{"compound": "β-Si3N4", "space_group": "P63/m", "system": "+2.25% biaxial strain in the (11-20) plane", "method": "SCAN", "average electron effective mass [m0]": 0.49, "experiment": "Si3N4 (amorphous): electron mass = 0.5 m_e (film, approximate value)"}